DFT results

Nb2VMoC4 in R3m was studied in BEEF-vdW, where its average DOS within approximately ±0.2 eV of the Fermi level equals 0.485 states/eV per atom. Within r2SCAN meta-GGA, Ge1 Sn1 V6 in Pm3̄ is found to have an average DOS within approximately ±0.2 eV of the Fermi level of 1.470 states/eV per atom. Within r²SCAN+rVV10, C2 Nb1 W2 Zr1 in Pm is found to have an average DOS within approximately ±0.2 eV of the Fermi level of 0.380 states/eV per atom. Ba4 Cd1 in I4/m was studied in DFT (PBEsol), where its average DOS within approximately ±0.2 eV of the Fermi level equals 1.303 states/eV per atom. Within DFT (PBEsol), Cu1 V1 in P4/mmm (at the lattice parameters of VPt) is found to have an average DOS within approximately ±0.2 eV of the Fermi level of 1.371 states/eV per atom and an average Fermi velocity of 3.114 10⁵ m/s. Sn3Ge5 in Cm (+1% biaxial strain in the (001) plane) was studied in DFT (PBEsol), where its average DOS within approximately ±0.2 eV of the Fermi level equals 0.077 states/eV per atom, its E_strain equals 1.742 meV per atom and its half-trace of the in-plane stress tensor (compression negative) equals 1.008 GPa. Within DFT (PBEsol), Hf1 Te1 in P6̄m2 is found to have an average DOS within approximately ±0.2 eV of the Fermi level of 0.124 states/eV per atom. Within HSE06 hybrid DFT, Lu3RhNi2 in P4/mmm (on the lattice of Sc3RhNi2) is found to have an average DOS within approximately ±0.2 eV of the Fermi level of 0.404 states/eV per atom. Within DFT-LDA, cobalt monoboride in Pnma is found to have an average DOS within approximately ±0.2 eV of the Fermi level of 0.178 states/eV per atom and a structural energy difference relative to the Cmcm form of -28.06 meV per atom. Within HSE06 hybrid DFT, Ga5 Sn1 in Cmmm (remark: doubtful: it relaxed to a cell whose proportions differ from the given one's by over 8%) is found to have an average DOS within approximately ±0.2 eV of the Fermi level of 0.290 states/eV per atom. Within DFT (PBEsol), Cu1 O2 Tl1 in R3̄m is found to have an average DOS within approximately ±0.2 eV of the Fermi level of 0.676 states/eV per atom and an average Fermi velocity of 1.516 10⁵ m/s. Ag1 Cu1 in P4/mmm was studied in r2SCAN meta-GGA, where its average DOS within approximately ±0.2 eV of the Fermi level equals 0.280 states/eV per atom and its average Fermi velocity equals 10.39 10⁵ m/s. Within r2SCAN meta-GGA, SrNb2Si2C in P4/mmm is found to have an average DOS within approximately ±0.2 eV of the Fermi level of 0.434 states/eV per atom, an orientationally averaged unscreened plasma frequency of 2.869 eV, a Drude plasma frequency for light polarized in the basal plane of 3.176 eV, an ω_p ∥ c of 2.127 eV, a mean ρ_0 × λ over crystal directions of 24.93 10⁻¹⁶ Ω m² and a basal-plane ρλ of 20.08 10⁻¹⁶ Ω m². Ba1 Ni1 Pt2 in R3̄m was studied in DFT-LDA, where its average DOS within approximately ±0.2 eV of the Fermi level equals 0.723 states/eV per atom and its average Fermi velocity equals 4.417 10⁵ m/s. Within MS0, MgIr2 in Fd-3m is found to have an average DOS within approximately ±0.2 eV of the Fermi level of 0.901 states/eV per atom. Within DFT-LDA, C1 Ge4 Si5 in I4̄m2 (under +2.4% shear between [110] and [001]) is found to have an average DOS within approximately ±0.2 eV of the Fermi level of 0.068 states/eV per atom.